Ag5Ti2B2 in P-3m1 by DFT (r2SCAN) => bulk modulus 122 GPa
RuRe6W in P-6m2 by DFT (r2SCAN) => net magnetic moment 0.00 μB/atom
BeCo3Si4 in R3m by isotropic Eliashberg theory in r²SCAN => superconducting temperature by isotropic Eliashberg theory in r2SCAN 4.0 K
MgBe4Se5 in P21, (001) surface by r²SCAN+rVV10 => ionization energy 6.45 eV
InRuFeTa in F-43m by DFT (r2SCAN) => density 12.11 g/cm³, energy above competing phases 134 meV/atom, cohesive energy 5.45 eV/atom, states at Fermi level 0.69 per eV per atom
Os2RuHf3 in Cmmm by DFT (r2SCAN) => density 16.59 g/cm³, energy above competing phases 0 meV/atom, cohesive energy 7.77 eV/atom, states at Fermi level 0.14 per eV per atom
Fe2Li2KRb3F12 (01-15) in R3m by DFT (r2SCAN) (remark: may be polar) => surface energy 0.47 J/m2
GaAlP2 in I-42d, (102) surface by DFT (r2SCAN) => surface energy 0.98 J/m2
Ti4Hg2LaNaO12 in Imm2 by r²SCANh => electronic permittivity 5.83, lowest optical vibration at Γ 36 cm⁻¹, highest vibration at Γ, with the longitudinal shift 804 cm⁻¹
Ti4MgGeN4 in P6_3/mmc by DFT (r2SCAN) => calculated band gap 0.00 eV
FrH in Fm-3m by r²SCAN with independent particles and HSE06's gap, where absorption reaches 1 per μm => photon energy at which absorption reaches 1 per μm 2.81 eV
Cu7Ge2 in P-62m, (30-32) surface by DFT (PBEsol) => surface energy 1.14 J/m2